Rh (Fm-3m, No. 225), tensile axis ∥ [110], all other σij = 0 | r2SCAN | shortest Rh–Rh bond length at peak stress among bonds present in the unstrained crystal: 2.66 Å | longest Rh–Rh bond length at peak stress (bonds as defined in the unstrained crystal): 2.96 Å